Simulation summary

formula; space group; theory; remark; formation energy referenced to the P213 phases of CaPtSi and CaPtGe [meV/atom]
Ca4Pt4Si3Ge; R3; rev-vdW-DF2; doubtful: it includes the strain energy of another functional's geometry; -2.194